SiC [F-43m], N on Si's site at the C core of the 30° Shockley partial, Burgers vector 1/6⟨112⟩, line along ⟨110⟩, glide plane (111), core structure: glide set, with its core atoms paired along the line, one defect per 12.3 Å of line
functional: r2SCAN
shortest interatomic distance from N in the bulk crystal (charge state +1): 1.68 Å
net charge on the nitrogen atom from Löwdin population analysis, for the bulk defect with total charge +1: 0.04 e

AlN (P63mc) with Te on 2.78% of the N sites (1.3×10²¹ cm⁻³), periodic array of neutral dopants, at the undoped r2SCAN lattice, site symmetry m, no spin-orbit coupling
functional: r2SCAN
remark: not checked against measurements; the valence band edge is ill-defined
calculated band center of the majority-spin Te p states within the gap relative to E_VBM: 0.55 eV
calculated lower band edge of the majority-spin Te p defect band within the gap, above EV: 0.30 eV
calculated top of the majority-spin-channel Te p defect band in the gap, referenced to the VBM: 1.00 eV
occupancy f of the majority-spin gap level with Te p character: 100 %
fraction of the majority-spin Te p in-gap state localized on Te: 41 %

alpha-aluminum(III) oxide, Hg dopant on an Al site (Hg(Al)), net spin 0 μB at charge -1 and 1 μB at charge -2
functional: r2SCAN
ΔQ (-1/-2): 2.13 amu^½ Å
maximum displacement of any atom between the q = -1 and q = -2 geometries: 0.12 Å

a-In-Zn-O (cation ratio In:Zn = 5:1), In atom (bonded to 5 O; 3.46 Å from the defect) at interstitial H (charge -1; as a hydroxyl; nearest metals In at 2.4 Å, In at 2.7 Å, In at 2.8 Å, In at 2.8 Å and Zn at 3.2 Å)
functional: r2SCAN
remark: such values missed their lab check, which had only other elements; a learned potential made the glass; it may ionize in a larger cell; metals trap two of the electrons, and in HSE06 such forms are almost never as stable as charge +1; includes a lasting rearrangement of the glass; the sign means little, as η is near 1
C_Q (e²qQ/h) of ¹¹⁵In: -106 MHz
quadrupolar asymmetry: 0.96

monoclinic hafnium(IV) oxide [P21/c], Zr-N pair (Zr(Hf)–N(i)), charge 0, spin 1/2, about C1 symmetry, nucleus: Zr with 7 O at 2.05 to 2.32 Å and 1 N at 2.73 Å, part of the defect, 2.73 Å from the atom with the most spin
functional: DD-PBE0 on HSE06 geometries
remark: this charge is never the stable one; the isotropic part is numerically unsure by about 3 MHz; the isotropic part lacks core polarization
isotropic hyperfine parameter a for zirconium-91: 6.24 MHz

amorphous InGaZnO4 quenched at 270 K/ps, O atom (bonded to 2 In, 1 Ga and 1 Zn; 3.46 Å from the defect) at interstitial H (charge -1; as a hydroxyl; nearest metals In at 2.4 Å, In at 2.6 Å, Zn at 2.6 Å, Zn at 2.8 Å and Ga at 2.9 Å)
functional: r2SCAN
remark: not checked against measurements; a learned potential made the glass; it may ionize in a larger cell; metals trap two of the electrons, and in HSE06 such forms are almost never as stable as charge +1; includes a lasting rearrangement of the glass; without the cell's charged background, about 0.2 eV higher per unit of positive charge; with the core hole its sign may differ
initial-state chemical shift of the O 1s binding energy from its mean in the defect-free film: -0.11 eV
O 1s BE shift (initial state only, same atom, defective minus pristine): 0.15 eV

the reaction Ru(dmpd)2* → Ru(CH3C(CH)CHC(CH2)CH3)(dmpd)* + H* on Ru(0001) precovered with 5.0 O per nm², 1.59 nm² cell, dmpd: 2,4-dimethylpentadienyl
functional: RPBE//rev-vdW-DF2
ΔΔE_TS (covered − clean, each vs. gas phase): 0.47 eV

clean InAs (111)B substrate with the (2×2) surface structure, reaction Zn(C2H5)2(g) → ZnC2H5* + C2H5* (dissociative adsorption) at two atoms of one trimer (bare As and bare As), 1.92 nm² cell
functional: RPBE//r²SCAN+rVV10
remark: not checked against measurements
E_ads before reaction (negative = bound): 0.50 eV
energy of the product relative to the separated reactants: -0.09 eV